Simulation summary

[r2SCAN+rVV10] BiSb3S6 in P21/m: effective mass of electrons = 0.40 mₑ
[DFT (r2SCAN)] TiRhPdZn in F-43m: occupation n_3d per Ti atom = 2.8, occupied Ti 3d band center relative to the Fermi level = -2.71 eV, occupation n_4d per Rh atom = 8.5, occupied Rh 4d band center relative to the Fermi level = -3.00 eV, occupation n_4d per Pd atom = 9.3, occupied Pd 4d band center relative to the Fermi level = -4.09 eV
[DFT (r2SCAN)] AgPt₂Sc in P4/mmm: cell volume per atom = 16.3 Å^3/atom
[hybrid DFT (HSE06)] PdSiSe in Pca2₁: calculated minimum direct band gap = 0.88 eV, calculated band gap with SOC = 0.37 eV
[DFT (r2SCAN)] BaRu2Ge2 in Fddd: elastic stiffness C44 = 45.6 GPa, elastic stiffness C55 = 52.2 GPa, elastic stiffness C66 = 37.2 GPa
[DFT (r2SCAN)] Rh₃LiRb₂F₁₂ in R-3m: E_f = -2.27 eV per atom
[r2SCAN+rVV10] MnNi₂Te₆ in C2/m: cell volume per atom = 24.8 Å^3/atom
[DFT (r2SCAN)] TlGdSe₂O₈ in P-3m1: cell volume per atom = 18.7 Å^3/atom